{"formula": "Sc2SrSnO6", "sg": "R3", "xc": "r²SCAN", "effective mass of electrons [m₀]": 0.55}
{"formula": "Cd4MgSSe4", "sg": "R3m", "xc": "r²SCAN", "effective mass of electrons [m₀]": 0.13}
{"formula": "ScVO4", "sg": "Cmcm", "xc": "r²SCAN", "effective mass of electrons [m₀]": 1.17}
{"formula": "Sr4GeTeI2", "sg": "P2/m", "xc": "HSE06", "effective mass of electrons [m₀]": 0.37}
{"formula": "Ga4HgP4S", "sg": "R3m", "xc": "r²SCAN", "effective mass of electrons [m₀]": 0.13}
{"formula": "Sc3BrCl2I6", "sg": "Cm", "xc": "vdW-DF3-opt2", "effective mass of electrons [m₀]": 3.02}
{"formula": "Cu2LiKBr4", "sg": "I222", "xc": "r²SCAN", "effective mass of electrons [m₀]": 0.56}
{"formula": "TaAlPb2O6", "sg": "Fm-3m", "xc": "revTPSS", "effective mass of electrons [m₀]": 0.26}